DFT results

formula & symmetry & functional & result \\
\hline
NbTa2Ru3 & Cmmm & r²SCAN & mean Ru–neighbor distance (8 nearest neighbors) 2.771 Å \\
Ru2FeNb9 & C2/m & PBEsol & mean Ru–neighbor distance (8 nearest neighbors) 2.760 Å; mean Fe–neighbor distance (8 nearest neighbors) 2.742 Å \\